First-principles data

Ti2SnO6 (titanium tin oxide) (No. 5) by r2SCAN => conduction-band effective mass 1.87 m0
ordered Al0.75In0.25N (No. 221), 6 GPa by PBEsol+D3(BJ) => conduction-band effective mass 0.36 m0
Sc2Ge2Se5 (No. 164) by RPBE => conduction-band effective mass 0.26 m0
ordered Na0.5Li0.5BO2 (No. 5) by LAK => conduction-band effective mass 0.63 m0
Sr2PbSnO6 (strontium lead tin oxide) (No. 87), 6 GPa by PBE => conduction-band effective mass 0.28 m0
KLaSn2O6 (potassium lanthanum tin oxide) (No. 123) by PBEsol => conduction-band effective mass 0.21 m0
SrPbSnTiO6 (I-4), +1.5% biaxial strain in the (100) plane, other dimensions held by LDA (remark: doubtful) => conduction-band effective mass 0.58 m0
ordered NaLiS0.5Se0.5 (No. 160) by PBEsol => conduction-band effective mass 0.29 m0
InAlO3 (indium aluminum oxide) (No. 155), (10-10)-plane biaxial strain: -3.6% by PBE => conduction-band effective mass 0.27 m0
MgScGaO4 (magnesium scandium gallium oxide) (No. 74) by LDA => conduction-band effective mass 0.34 m0
lithium thiophosphate (No. 121), uniaxially strained by +2% along [110], zero transverse strain by PBEsol (remark: doubtful) => conduction-band effective mass 1.17 m0
Sc2In3Al3N8 (Cmm2) by PW91 => conduction-band effective mass 0.25 m0
InBAl2N4 (No. 156) by PBE => conduction-band effective mass 0.29 m0
ordered GaTe0.5Se0.5 (No. 160) by rSCAN => conduction-band effective mass 0.14 m0
Sr2TiSnO6 (strontium titanium tin oxide) (No. 123) by PBEsol (remark: doubtful) => conduction-band effective mass 0.64 m0
AlGaB2N4 (Amm2) by PW91 => conduction-band effective mass 0.48 m0